Computed values

At the DFT-HSE06 level, an iridium atom occupying a rhodium lattice site (Ir_Rh) (9-fold site) in ZrRhSn [P6̄2c] (on 1 of 12 sublattice sites) shows a substitution energy of 0.32 eV.

At the DFT-HSE06 level, a zinc atom occupying a platinum lattice site (Zn_Pt) (11-fold site) in Pt₂Si [P31m] (on 1 of 18 sublattice sites) shows a substitution energy of 0.47 eV.

At the r²SCAN+SOC level, a titanium atom occupying a hafnium lattice site (Ti_Hf) in HfNbZn₂ [P4/mmm] (on 1 of 8 sublattice sites) (remark: doubtful: it includes the strain energy of another functional's geometry) shows a substitution energy of -0.07 eV.

According to DFT-HSE06, a bromine atom occupying a sulfur lattice site (Br_S) (site 1 of 5) in ordered Pb₂SnS₂.₅Se₀.₅ [Pm] (on 1 of 20 sublattice sites) (remark: doubtful: it includes the strain energy of another functional's geometry) has a substitution energy of 0.44 eV.

At the PET-OMat-S (machine-learned potential) level, Pt substituting for Rh in TaRhCu4 [F-43m] (1 in 4) shows a substitution energy of -0.44 eV.

At the DFT-r2SCAN level, Pb substituting for Ag (4-fold site) in Ba2PdAg3Sb4 [P-4m2] (1 in 12) shows a substitution energy of 0.77 eV.

At the r²SCAN+rVV10 level, Hf substituting for W (site 2 of 7) in W13Cr3 [Amm2] (1 in 26) shows a substitution energy of 0.05 eV.

At the DFT-PBEsol level, a molybdenum atom occupying a gallium lattice site (Mo_Ga) in GaAs (on 1 of 16 sublattice sites) shows a substitution energy of 2.87 eV.

According to DFT-HSE06, an antimony atom occupying a bismuth lattice site (Sb_Bi) (site 2 of 2) in SrPdBi₂O₆ [R3] (on 1 of 8 sublattice sites) (remark: doubtful: it includes the strain energy of another functional's geometry) has a substitution energy of -0.16 eV.

According to r²SCAN+SOC, Zn substituting for Pd (14-fold site) in Pd5AuIn3 [P63/mcm] (1 in 20) (remark: doubtful: it includes the strain energy of another functional's geometry) has a substitution energy of 0.21 eV.

At the DFT-PBEsol level, a titanium atom occupying a zirconium lattice site (Ti_Zr) in ZrCuGe [Pnma] (on 1 of 8 sublattice sites) shows a substitution energy of 0.64 eV.

At the r²SCAN+rVV10 level, a bromine atom occupying an oxygen lattice site (Br_O) in spinel Ni₂GeO₄ (on 1 of 16 sublattice sites) shows a substitution energy of 4.99 eV.

According to DFT (LDA), an indium atom occupying a tin lattice site (In_Sn) in ordered CdSnP₀.₅Sb₁.₅ [C2] (on 1 of 8 sublattice sites) (remark: doubtful: it includes the strain energy of another functional's geometry) has a substitution energy of 0.04 eV.

At the DFT-r2SCAN level, an osmium atom occupying an iron lattice site (Os_Fe) in HfCrFeAl [F4̄3m] (on 1 of 8 sublattice sites) (remark: doubtful) shows a substitution energy of -1.14 eV.

At the r²SCAN+D3(BJ)+SOC level, Al substituting for Sn in TiSnSe4 [P-3m1] (1 in 6) shows a substitution energy of -0.77 eV.

According to DFT-HSE06, a lead atom occupying a bismuth lattice site (Pb_Bi) (site 2 of 3) in La₂RhBi₄ [P4̄m2] (on 1 of 16 sublattice sites) has a substitution energy of 0.42 eV.

According to BLYP, P substituting for O (5-fold site) in Ba2LaNbO6 [C2/m] (1 in 24) (remark: doubtful: it includes the strain energy of another functional's geometry) has a substitution energy of 6.73 eV.

At the DFT-PBEsol level, a gallium atom occupying a zinc lattice site (Ga_Zn) in ZnMn₂Te₄ [I4₁/amd] (on 1 of 4 sublattice sites) shows a substitution energy of 0.21 eV.

At the GAM level, a selenium atom occupying a phosphorus lattice site (Se_P) (site 4 of 4) in ordered In₀.₄Ga₀.₆P₀.₈Sb₀.₂ [Cm] (on 1 of 12 sublattice sites) shows a substitution energy of 0.06 eV.

At the r²SCAN+D3(BJ)-ATM level, Cl substituting for Se in Zr2Se [P63/mmc] (1 in 8) shows a substitution energy of 0.83 eV.

According to DFT-PBEsol, an antimony atom occupying a mercury lattice site (Sb_Hg) in ordered Cd₀.₅Hg₀.₅Te [P3₁21] (on 1 of 9 sublattice sites) (remark: doubtful) has a substitution energy of 0.85 eV.

According to PET-OMat-S (machine-learned potential), Co substituting for Ni in Ti2Ni2Zn3 [R-3m] (1 in 8) has a substitution energy of 0.17 eV.

According to SCAN, a mercury atom occupying an aluminum lattice site (Hg_Al) in W₆IrAl [Pm3̄] (on 1 of 4 sublattice sites) (remark: doubtful: it includes the strain energy of another functional's geometry) has a substitution energy of 3.02 eV.

At the DFT-r2SCAN level, C substituting for N in Zr3AlN2 [P63/mmc] (1 in 12) shows a substitution energy of 1.67 eV.

At the BEEF-vdW level, a cadmium atom occupying an aluminum lattice site (Cd_Al) (9-fold site) in PdAl₅ [I4/mcm] (on 1 of 40 sublattice sites) shows a substitution energy of 0.52 eV.

At the DFT-r2SCAN level, a lead atom occupying a gallium lattice site (Pb_Ga) (site 4 of 4) in In₂Ga₄P₅Sb [Cm] (on 1 of 12 sublattice sites) shows a substitution energy of 1.92 eV.

At the DFT (LDA) level, B substituting for C (site 4 of 6) in Sn3Si5C6Ge2 [P1] (1 in 12) (remark: doubtful: it includes the strain energy of another functional's geometry) shows a substitution energy of -0.86 eV.

At the PET-MAD-S 1.6 (machine-learned potential) level, a zirconium atom occupying a tungsten lattice site (Zr_W) (site 2 of 2) in W₂TiMoSe₈ [Cm] (on 1 of 4 sublattice sites) (remark: doubtful: it includes the strain energy of another functional's geometry) shows a substitution energy of -1.91 eV.

At the r²SCAN+SOC level, a lutetium atom occupying an yttrium lattice site (Lu_Y) in Y₂GaTe [R3̄m] (on 1 of 14 sublattice sites) (remark: doubtful: it includes the strain energy of another functional's geometry) shows a substitution energy of 0.35 eV.

At the MACE-MPA-0 (machine-learned potential) level, Ti substituting for Mo (site 2 of 3) in NbVMo6 [P4/mmm] (1 in 24) shows a substitution energy of -0.22 eV.

At the MACE-MPA-0 (machine-learned potential) level, Cu substituting for Hg (next to 2 Se and 2 Te) in MgHg3Se2Te2 [Pmm2] (1 in 12) shows a substitution energy of 0.09 eV.

At the MS-PBEl level, Bi substituting for V in VSi2 [P3212] (1 in 9) (remark: doubtful: it includes the strain energy of another functional's geometry) shows a substitution energy of 7.00 eV.